Y₅RuIn₄ [P4/mmm], neutral V_Ru center, 40-atom simulation cell by DFT (r2SCAN) → density of states N(E) averaged over approximately E_F ± 0.4 eV 0.579 states/eV per atom
A15 Cr3Rh [Pm-3n], Co substituting for Rh, 1 in 8 by DFT (PBEsol) → density of states N(E) averaged over approximately E_F ± 0.4 eV 1.385 states/eV per atom, spin polarisation of the electronic states near the Fermi level -0.74 %, net μ_spin per cell 3.14 Bohr magnetons, highest spin moment of any atom 0.874 Bohr magnetons
SrNiAl₂ [R3̄m], Pb_Al center, site fraction 1/16 by hybrid DFT (HSE06) → density of states N(E) averaged over approximately E_F ± 0.4 eV 0.479 states/eV per atom
Hf₂Ge [I4/mcm] by HSEsol → density of states N(E) averaged over approximately E_F ± 0.4 eV 0.290 states/eV per atom
SnSi₄CGe₄ [I4̄m2], neutral Snᵢ center, 50-atom simulation cell by BLYP → density of states N(E) averaged over approximately E_F ± 0.4 eV 0.212 states/eV per atom
Sr4SbAs [P4/mmm], Ca substituting for Sr, 1 in 16 by DFT (PBEsol) → density of states N(E) averaged over approximately E_F ± 0.4 eV 0.537 states/eV per atom
Nb₂MoRu₄Ag [P4/mmm], neutral V_Ag center, 32-atom simulation cell by DFT (PBEsol) → density of states N(E) averaged over approximately E_F ± 0.4 eV 0.788 states/eV per atom
Mg5Au3 [P63/mcm] by rev-vdW-DF2 (remark: doubtful) → density of states N(E) averaged over approximately E_F ± 0.4 eV 0.328 states/eV per atom